Computed values

## Cd3PCl3 (space group P-3m1, no. 164)
r2SCAN+rVV10 results
DOS effective mass of electrons m_de: 0.28 m_e
electron effective mass in the lightest direction: 0.27 m_e
largest principal value of the conduction-band effective mass tensor: 0.30 m_e
interband spacing to the next-higher band at the electron band edge: 1.49 eV
hole density-of-states effective mass: 21.17 m_e
minimum eigenvalue of the hole effective-mass tensor: 16.46 m_e

## KScTe2 (space group P3m1)
r2SCAN+rVV10 results
volumetric mass density: 4.00 g/cm^3
formation energy ΔE_cp relative to the most competing phases: 121 meV/atom
cohesive energy: 3.90 eV/atom

## Mn3AuZn (space group I4mm, no. 107)
r2SCAN results
root mean square Fermi velocity: 5.06 10⁵ m/s

## Li3CrO3F (space group P2/m, no. 10)
r2SCAN+U results
volumetric mass density: 3.62 g/cm^3
formation energy ΔE_cp relative to the most competing phases: 52 meV/atom

## Ba3Al2Ge2 (space group Immm, no. 71)
r2SCAN results
electron-phonon resistivity at 300 K: 100.8 micro-ohm cm

## CuInZrO4 (space group R3m, no. 160)
r2SCAN results
volumetric mass density: 5.39 g/cm^3
formation energy ΔE_cp relative to the most competing phases: 327 meV/atom
cohesive energy: 5.38 eV/atom
density of states at the Fermi energy: 0.15 per eV per atom

## Na2SrSbH (space group Pmma)
r2SCAN+rVV10 results
hole effective mass in the heaviest direction: 1.77 m_e
VB1–VB2 splitting at the VBM: 0.93 eV
minimum CB to CB+1 separation ΔE_min around the CBM: 0.29 eV
minimum splitting between the top two valence bands near the VBM: 0.71 eV
energy of the lowest opposite-spin conduction state above the conduction band minimum: 0.00 eV
energy separation between the VBM and the opposite-spin valence band edge: 0.00 eV

## ThCoSi (space group I41md)
r2SCAN results
E_f: -0.61 eV/atom

## Rb2AsP2 (space group Fmmm, no. 69)
r2SCAN results
DOS effective mass of electrons m_de: 1.469 m_e
electron effective mass in the lightest direction: 0.78 m_e
largest principal value of the conduction-band effective mass tensor: 1.50 m_e
interband spacing to the next-higher band at the electron band edge: 0.30 eV
hole density-of-states effective mass: 0.877 m_e
minimum eigenvalue of the hole effective-mass tensor: 0.508 m_e

## Al(SO4)(OH) (space group C2/c, no. 15)
a symmetry test for polarity (on r2SCAN+rVV10's structure) results
intrinsic coercive field: 0.0 MV/cm

## Sb3O3(BO3) (space group P63/m, no. 176)
r2SCAN results
volumetric mass density: 3.97 g/cm^3
formation energy ΔE_cp relative to the most competing phases: 25 meV/atom
cohesive energy: 4.76 eV/atom

## Sr5Au4 (space group P21/c)
PBEsol results
volumetric mass density: 7.51 g/cm^3
density of states at the Fermi energy: 0.52 per eV per atom